[r2SCAN] La₂Rh₅InB₂ (P4/mbm): intensity reflection coefficient at 450 nm = 44 %, intensity reflection coefficient at 550 nm = 43 %, intensity reflection coefficient at 633 nm = 45 %, intensity reflection coefficient at 650 nm = 45 %
[r²SCAN+rVV10] CuC₃₂N₈Cl₁₆ (C2/m): principal EFG component Vzz at the Cu site = -1.65 ×10²¹ V/m², (Vxx − Vyy)/Vzz at the Cu site = 0.03, absolute value of the nuclear quadrupole coupling constant of copper = 8.77 MHz, highest nuclear quadrupole resonance frequency of copper = 4.39 MHz